DFT results

formula & system & theory & remark & result \\
\hline
amorphous InGaZnO$_{4}$ generated with a cooling rate of 270 K/ps & hydroxyl's H at interstitial H (charge -1; with two electrons trapped on metals) & DFT-r2SCAN & such values missed their lab check, which had only other elements; a learned potential made the glass; some sites may ionize in a larger cell; some sites aren't minima in HSE06; most sites include a lasting rearrangement of the glass; most sites are probably less stable than at charge +1 & arithmetic mean of the ²H C_Q magnitudes at the 5 sites where the O carrying the H is bound to 2 In and 1 Zn 0.233 MHz; arithmetic mean of the ²H C_Q magnitudes at the 3 sites where the O carrying the H is bound to 1 In and 1 Ga 0.284 MHz; size of the quadrupole coupling C_Q of ²H (mean over the 4 sites where its O is bonded to 1 In, 1 Ga and 1 Zn) 0.256 MHz; arithmetic mean of the ²H C_Q magnitudes at the 4 sites where the O carrying the H is bound to 1 In and 2 Zn 0.264 MHz \\
amorphous In-Zn-O with In:Zn = 1:3 & hydroxyl's H at interstitial H (charge +1) & HSE06 on r2SCAN geometries & such values missed their lab check, which had only other elements; a learned potential made the glass; some sites include a lasting rearrangement of the glass & ²H quadrupole coupling e²qQ/h (C_Q), average magnitude over 15 sites 0.220 MHz; smallest ²H NMR quadrupolar coupling magnitude C_Q in a set of 15 sites 0.136 MHz; ²H nuclear quadrupole coupling constant C_Q (absolute value, maximum over 15 sites) 0.298 MHz; standard deviation (1σ) of the magnitude of the ²H quadrupolar coupling constant C_Q over 15 sites 0.051 MHz; arithmetic mean of the ²H C_Q magnitudes at the 3 sites where the O carrying the H is bound to 1 In and 2 Zn 0.255 MHz; size of the quadrupole coupling C_Q of ²H (mean over the 9 sites where its O is bonded to 3 Zn) 0.215 MHz \\
amorphous Ga2O3 & H on metal at an O vacancy holding two H (charge 0) & DFT-r2SCAN & such values missed their lab check, which had only other elements; a learned potential made the glass & ²H quadrupole coupling e²qQ/h (C_Q), average magnitude over 8 sites 0.078 MHz; smallest ²H NMR quadrupolar coupling magnitude C_Q in a set of 8 sites 0.050 MHz; ²H nuclear quadrupole coupling constant C_Q (absolute value, maximum over 8 sites) 0.106 MHz; standard deviation (1σ) of the magnitude of the ²H quadrupolar coupling constant C_Q over 8 sites 0.018 MHz \\
amorphous In-Ga-O with In:Ga = 1:1 & H on metal at an O vacancy holding one H (charge +1) & HSE06 on r2SCAN geometries & such values missed their lab check, which had only other elements; a learned potential made the glass; some sites include a lasting rearrangement of the glass & ²H quadrupole coupling e²qQ/h (C_Q), average magnitude over 12 sites 0.068 MHz; smallest ²H NMR quadrupolar coupling magnitude C_Q in a set of 12 sites 0.040 MHz; ²H nuclear quadrupole coupling constant C_Q (absolute value, maximum over 12 sites) 0.084 MHz; standard deviation (1σ) of the magnitude of the ²H quadrupolar coupling constant C_Q over 12 sites 0.015 MHz; size of the quadrupole coupling C_Q of ²H (mean over the 3 sites where it's bonded to 2 In) 0.056 MHz; size of the quadrupole coupling C_Q of ²H (mean over the 7 sites where it's bonded to 1 In and 1 Ga) 0.075 MHz \\
a-In–Ga–Zn–O with cation ratio In:Ga:Zn = 5:1:3 & hydroxyl's H at an O vacancy holding two H (charge +2) & LAK on r2SCAN geometries & such values missed their lab check, which had only other elements; a learned potential made the glass; some sites include a lasting rearrangement of the glass & ²H quadrupole coupling e²qQ/h (C_Q), average magnitude over 4 sites 0.231 MHz; smallest ²H NMR quadrupolar coupling magnitude C_Q in a set of 4 sites 0.194 MHz; ²H nuclear quadrupole coupling constant C_Q (absolute value, maximum over 4 sites) 0.275 MHz; standard deviation (1σ) of the magnitude of the ²H quadrupolar coupling constant C_Q over 4 sites 0.035 MHz \\
amorphous In-Ga-O with In:Ga = 2:1 & hydroxyl's H at interstitial H (charge -1; with two electrons trapped on metals) & LAK on r2SCAN geometries & such values missed their lab check, which had only other elements; a learned potential made the glass; some sites may ionize in a larger cell; some sites aren't minima in HSE06; some sites include a lasting rearrangement of the glass; most sites are probably less stable than at charge +1 & ²H quadrupole coupling e²qQ/h (C_Q), average magnitude over 8 sites 0.213 MHz; smallest ²H NMR quadrupolar coupling magnitude C_Q in a set of 8 sites 0.151 MHz; ²H nuclear quadrupole coupling constant C_Q (absolute value, maximum over 8 sites) 0.297 MHz; standard deviation (1σ) of the magnitude of the ²H quadrupolar coupling constant C_Q over 8 sites 0.057 MHz \\
a-In–Ga–Zn–O with cation ratio In:Ga:Zn = 1:1:4 & H on metal at an O vacancy holding one H (charge +1) & DFT-r2SCAN & such values missed their lab check, which had only other elements; a learned potential made the glass; some sites include a lasting rearrangement of the glass & ²H quadrupole coupling e²qQ/h (C_Q), average magnitude over 12 sites 0.050 MHz; smallest ²H NMR quadrupolar coupling magnitude C_Q in a set of 12 sites 0.035 MHz; ²H nuclear quadrupole coupling constant C_Q (absolute value, maximum over 12 sites) 0.096 MHz; standard deviation (1σ) of the magnitude of the ²H quadrupolar coupling constant C_Q over 12 sites 0.017 MHz \\
amorphous In-Zn-O with In:Zn = 1:1 & H on metal at an O vacancy holding one H (charge +1) & HSE06 on r2SCAN geometries & such values missed their lab check, which had only other elements; a learned potential made the glass; some sites include a lasting rearrangement of the glass & ²H quadrupole coupling e²qQ/h (C_Q), average magnitude over 12 sites 0.047 MHz; smallest ²H NMR quadrupolar coupling magnitude C_Q in a set of 12 sites 0.027 MHz; ²H nuclear quadrupole coupling constant C_Q (absolute value, maximum over 12 sites) 0.073 MHz; standard deviation (1σ) of the magnitude of the ²H quadrupolar coupling constant C_Q over 12 sites 0.013 MHz \\
amorphous In-Ga-O with In:Ga = 3:1 & H on metal at an O vacancy holding one H (charge -1; with two electrons trapped on metals) & LAK on r2SCAN geometries & such values missed their lab check, which had only other elements; a learned potential made the glass; most sites may ionize in a larger cell; some sites include a lasting rearrangement of the glass; most sites are probably less stable than at charge +1 & ²H quadrupole coupling e²qQ/h (C_Q), average magnitude over 9 sites 0.074 MHz; smallest ²H NMR quadrupolar coupling magnitude C_Q in a set of 9 sites 0.055 MHz; ²H nuclear quadrupole coupling constant C_Q (absolute value, maximum over 9 sites) 0.099 MHz; standard deviation (1σ) of the magnitude of the ²H quadrupolar coupling constant C_Q over 9 sites 0.015 MHz \\
a-In–Ga–Zn–O with cation ratio In:Ga:Zn = 2:3:1 & H on metal at an O vacancy holding two H (charge 0) & HSE06 on r2SCAN geometries & such values missed their lab check, which had only other elements; a learned potential made the glass & ²H quadrupole coupling e²qQ/h (C_Q), average magnitude over 4 sites 0.078 MHz; smallest ²H NMR quadrupolar coupling magnitude C_Q in a set of 4 sites 0.064 MHz; ²H nuclear quadrupole coupling constant C_Q (absolute value, maximum over 4 sites) 0.093 MHz; standard deviation (1σ) of the magnitude of the ²H quadrupolar coupling constant C_Q over 4 sites 0.013 MHz \\
amorphous In-Ga-Zn oxide (In:Ga:Zn = 1:1:2) & hydroxyl's H at an O vacancy holding two H (charge +2) & LAK on r2SCAN geometries & such values missed their lab check, which had only other elements; a learned potential made the glass; some sites include a lasting rearrangement of the glass & ²H quadrupole coupling e²qQ/h (C_Q), average magnitude over 5 sites 0.244 MHz; smallest ²H NMR quadrupolar coupling magnitude C_Q in a set of 5 sites 0.201 MHz; ²H nuclear quadrupole coupling constant C_Q (absolute value, maximum over 5 sites) 0.300 MHz; standard deviation (1σ) of the magnitude of the ²H quadrupolar coupling constant C_Q over 5 sites 0.043 MHz \\
amorphous In-Ga-Zn oxide (In:Ga:Zn = 3:2:1) & H on metal at an O vacancy holding two H (charge 0) & LAK on r2SCAN geometries & such values missed their lab check, which had only other elements; a learned potential made the glass & ²H quadrupole coupling e²qQ/h (C_Q), average magnitude over 4 sites 0.068 MHz; smallest ²H NMR quadrupolar coupling magnitude C_Q in a set of 4 sites 0.060 MHz; ²H nuclear quadrupole coupling constant C_Q (absolute value, maximum over 4 sites) 0.081 MHz; standard deviation (1σ) of the magnitude of the ²H quadrupolar coupling constant C_Q over 4 sites 0.010 MHz \\
amorphous In-Ga-Zn oxide (In:Ga:Zn = 1:2:1) & H on metal at interstitial H (charge -1) & LAK on r2SCAN geometries & such values missed their lab check, which had only other elements; a learned potential made the glass; most sites include a lasting rearrangement of the glass; most sites probably have a lower form & ²H quadrupole coupling e²qQ/h (C_Q), average magnitude over 15 sites 0.061 MHz; smallest ²H NMR quadrupolar coupling magnitude C_Q in a set of 15 sites 0.032 MHz; ²H nuclear quadrupole coupling constant C_Q (absolute value, maximum over 15 sites) 0.084 MHz; standard deviation (1σ) of the magnitude of the ²H quadrupolar coupling constant C_Q over 15 sites 0.015 MHz; size of the quadrupole coupling C_Q of ²H (mean over the 6 sites where it's bonded to 1 Ga and 1 Zn) 0.065 MHz; size of the quadrupole coupling C_Q of ²H (mean over the 4 sites where it's bonded to 1 In and 1 Zn) 0.055 MHz \\
amorphous In-Ga-Zn oxide (In:Ga:Zn = 3:1:2) & H on metal at interstitial H (charge -1) & DFT-r2SCAN & such values missed their lab check, which had only other elements; a learned potential made the glass; some sites aren't minima in HSE06; some sites include a lasting rearrangement of the glass; most sites probably have a lower form & ²H quadrupole coupling e²qQ/h (C_Q), average magnitude over 22 sites 0.059 MHz; smallest ²H NMR quadrupolar coupling magnitude C_Q in a set of 22 sites 0.026 MHz; ²H nuclear quadrupole coupling constant C_Q (absolute value, maximum over 22 sites) 0.078 MHz; standard deviation (1σ) of the magnitude of the ²H quadrupolar coupling constant C_Q over 22 sites 0.013 MHz; size of the quadrupole coupling C_Q of ²H (mean over the 3 sites where it's bonded to 1 In) 0.058 MHz; size of the quadrupole coupling C_Q of ²H (mean over the 4 sites where it's bonded to 1 In and 1 Ga) 0.067 MHz \\
amorphous In-Ga-O with In:Ga = 1:2 & H on metal at an O vacancy holding two H (charge 0) & HSE06 on r2SCAN geometries & such values missed their lab check, which had only other elements; a learned potential made the glass; some sites include a lasting rearrangement of the glass & ²H quadrupole coupling e²qQ/h (C_Q), average magnitude over 4 sites 0.071 MHz; smallest ²H NMR quadrupolar coupling magnitude C_Q in a set of 4 sites 0.029 MHz; ²H nuclear quadrupole coupling constant C_Q (absolute value, maximum over 4 sites) 0.099 MHz; standard deviation (1σ) of the magnitude of the ²H quadrupolar coupling constant C_Q over 4 sites 0.030 MHz \\
amorphous In-Zn-O with In:Zn = 5:1 & hydroxyl's H at interstitial H (charge +1) & LAK on r2SCAN geometries & such values missed their lab check, which had only other elements; a learned potential made the glass & ²H quadrupole coupling e²qQ/h (C_Q), average magnitude over 8 sites 0.224 MHz; smallest ²H NMR quadrupolar coupling magnitude C_Q in a set of 8 sites 0.172 MHz; ²H nuclear quadrupole coupling constant C_Q (absolute value, maximum over 8 sites) 0.309 MHz; standard deviation (1σ) of the magnitude of the ²H quadrupolar coupling constant C_Q over 8 sites 0.046 MHz \\
amorphous In-Ga-Zn oxide (In:Ga:Zn = 1:3:2) & hydroxyl's H at interstitial H (charge +1) & HSE06 on r2SCAN geometries & such values missed their lab check, which had only other elements; a learned potential made the glass & arithmetic mean of the ²H C_Q magnitudes at the 3 sites where the O carrying the H is bound to 1 In and 2 Zn 0.256 MHz \\
amorphous In-Ga-Zn oxide (In:Ga:Zn = 3:1:1) & H on metal at an O vacancy holding one H (charge +1) & LAK on r2SCAN geometries & such values missed their lab check, which had only other elements; a learned potential made the glass; some sites include a lasting rearrangement of the glass & ²H quadrupole coupling e²qQ/h (C_Q), average magnitude over 12 sites 0.054 MHz; smallest ²H NMR quadrupolar coupling magnitude C_Q in a set of 12 sites 0.016 MHz; ²H nuclear quadrupole coupling constant C_Q (absolute value, maximum over 12 sites) 0.085 MHz; standard deviation (1σ) of the magnitude of the ²H quadrupolar coupling constant C_Q over 12 sites 0.018 MHz; size of the quadrupole coupling C_Q of ²H (mean over the 3 sites where it's bonded to 2 In) 0.065 MHz; size of the quadrupole coupling C_Q of ²H (mean over the 4 sites where it's bonded to 1 In and 1 Ga) 0.054 MHz \\
a-In–Ga–Zn–O with cation ratio In:Ga:Zn = 10:1:1 & hydroxyl's H at interstitial H (charge -1; with two electrons trapped on metals) & DFT-r2SCAN & such values missed their lab check, which had only other elements; a learned potential made the glass; most sites may ionize in a larger cell; some sites aren't minima in HSE06; most sites include a lasting rearrangement of the glass; most sites are probably less stable than at charge +1 & ²H quadrupole coupling e²qQ/h (C_Q), average magnitude over 17 sites 0.247 MHz; smallest ²H NMR quadrupolar coupling magnitude C_Q in a set of 17 sites 0.172 MHz; ²H nuclear quadrupole coupling constant C_Q (absolute value, maximum over 17 sites) 0.290 MHz; standard deviation (1σ) of the magnitude of the ²H quadrupolar coupling constant C_Q over 17 sites 0.034 MHz; size of the quadrupole coupling C_Q of ²H (mean over the 4 sites where its O is bonded to 2 In) 0.215 MHz; arithmetic mean of the ²H C_Q magnitudes at the 3 sites where the O carrying the H is bound to 2 In and 1 Zn 0.253 MHz \\
amorphous Ga-Zn oxide (Ga:Zn = 1:1) & H on metal at an O vacancy holding one H (charge -1; with two electrons trapped on metals) & HSE06 on r2SCAN geometries & such values missed their lab check, which had only other elements; a learned potential made the glass; most sites are probably less stable than at charge +1 & ²H quadrupole coupling e²qQ/h (C_Q), average magnitude over 6 sites 0.070 MHz; smallest ²H NMR quadrupolar coupling magnitude C_Q in a set of 6 sites 0.050 MHz; ²H nuclear quadrupole coupling constant C_Q (absolute value, maximum over 6 sites) 0.092 MHz; standard deviation (1σ) of the magnitude of the ²H quadrupolar coupling constant C_Q over 6 sites 0.015 MHz \\
amorphous In2O3 & hydroxyl's H at interstitial H (charge -1; with two electrons trapped on metals) & LAK on r2SCAN geometries & such values missed their lab check, which had only other elements; a learned potential made the glass; most sites may ionize in a larger cell; some sites aren't minima in HSE06; most sites include a lasting rearrangement of the glass; most sites are probably less stable than at charge +1 & ²H quadrupole coupling e²qQ/h (C_Q), average magnitude over 16 sites 0.235 MHz; smallest ²H NMR quadrupolar coupling magnitude C_Q in a set of 16 sites 0.179 MHz; ²H nuclear quadrupole coupling constant C_Q (absolute value, maximum over 16 sites) 0.291 MHz; standard deviation (1σ) of the magnitude of the ²H quadrupolar coupling constant C_Q over 16 sites 0.035 MHz \\